Task: estimate the HSE06 (CP2K, on relaxed structures, arrangements: 3) result for the Pb hop at Si(110)/SiO₂ (interface model A, path Si¹⁺-O-Si⁴⁺, across #28, Si-O-Si = 150°).
Answer: total-energy change for the migration step 0.880 eV

Q: What does DFT-HSE06 give for the S hop along Si2+–O–Si4+ (Si(001)/SiO₂ interface, model A, crossing 29, θ(Si–O–Si) = 171°)?
A: The formation energy with respect to the atom in crystalline silicon is 1.44 eV, the total-energy change for the migration step is 0.290 eV and the energy barrier for the hop is 0.67 eV.

Q: What does HSE06 (our DFT code, free layers: 2, k points: 12, layers: 4) give for oxygen on a monolayer of Tc on Pt(111) at +4% strain?
A: The adsorption energy of oxygen at a coverage of 1/4 ML is -4.25 eV, the adsorption energy E_ads of the O added between 1/4 and 1/2 ML is -3.48 eV and the change in surface work function upon adsorption of 1/4 ML is -0.10 eV.

Q: What does DFT-r2SCAN give for a Σ = 19 (331) cobalt grain boundary with a substitutional fluorine solute on the expanded site?
A: The energy of segregation per defect is -2.34 eV, the interfacial energy of the grain boundary is -1.44 J/m², the grain-boundary free volume is 0.925 Å and the specific resistance is 1.528 fΩ m².

Task: estimate the r²SCAN (VASP, on a learned potential's structure, cutoff ev: 450, mesh ang: 32) result for a Σ = 5 (210) coincidence-site-lattice boundary in Cu with C occupying interstitial void 1 in a 2-fold cell.
Answer: energy of segregation per defect -0.88 eV and interfacial energy of the grain boundary 0.52 J/m²

Task: estimate the r²SCAN (our DFT code, free layers: 2, k points: 12, layers: 4) result for O on Ir/Re/Ir(111) (ε = +4%).
Answer: adsorption energy of oxygen at a coverage of 1/4 ML -1.82 eV and adsorption energy E_ads of the O added between 1/4 and 1/2 ML -1.35 eV

Q: What does r²SCAN (VASP, on a learned potential's structure, grain ang: 14, mesh ang: 32, relaxed ang: 10) give for a (101̄1) GB in ruthenium decorated with C in void 3, in a supercell 2 times the size of the base cell?
A: The energy of segregation per defect is -0.29 eV and the interfacial energy of the grain boundary is 0.44 J/m².

Q: What does HSE06 (CP2K, on relaxed structures) give for the Si diffusion step along the Si(I)-O-Si(IV) bridge at the Si(110)-SiO₂ boundary (structure A, across 28, 150° Si-O-Si angle)?
A: The energy barrier for the hop is 2.41 eV.

Q: What does the mean of r²SCAN and BEEF-vdW give for the +5%-strained Tc(1 ML)/Rh(111) surface with adsorbed oxygen?
A: The adsorption energy of oxygen at a coverage of 1/4 ML is -4.00 eV, the adsorption energy E_ads of the O added between 1/4 and 1/2 ML is -3.61 eV and the swap energy of the two topmost layers of the oxygen-covered surface is 0.33 eV atom⁻¹.

Task: estimate the DFT-r2SCAN result for a Σ3(111) grain boundary in Ir with C in hole 1, in a 2-fold cell.
Answer: grain-boundary free volume 0.577 Å and specific resistance 0.52 fΩ m²

Q: What does DFT-r2SCAN give for Sb_Si at the a-Ti₀.₅₀Si₀.₅₀/Si contact (plane 3, site 4, 4 Si neighbours, sample 14)?
A: The dopant-induced volume change ΔV is 10.0 Å^3, the energy left over after taking out the dopant atom is 0.00047 eV and the magnitude of the residual volume change ΔV_res after dopant removal is 0.16 Å^3.

Q: What does r²SCAN (VASP, on a learned potential's structure, cutoff ev: 450, mesh ang: 32) give for a Σ27(115) grain boundary in Cu (structure 2) with S at interstitial site 1?
A: The energy of segregation per defect is -0.22 eV.